DFT results

crystal, case, functional, remark, mean M–(μ_2-O) bond distance on the face with the lower vacuum energy level [Å], average net charge from Bader partitioning for oxygen bonded to 2 cations at the surface with the lower vacuum energy level [e], mean M–(μ_3-O) bond distance on the face with the lower vacuum energy level [Å], average net charge from Bader partitioning for oxygen bonded to 3 cations at the surface with the lower vacuum energy level [e], average bond length of 1-fold cation-coordinated OH at the termination with the lower vacuum level [Å], "mean net charge per OH from Bader analysis (bound to 1 cation, lower-vacuum-level face) [e]"
free-standing (210)-cut slab of Pbca TiO2 (brookite) containing 4 layers of metal atoms, "H2O adsorbed on both surfaces at 4 per 73 Å² each, indexed to lattice parameters 9.2, 5.4 and 5.1 Å", r²SCAN+rVV10, not checked against measurements; sensitive to the arrangement of H, 1.88, -1.11, 1.97, -1.18, 1.88, -0.58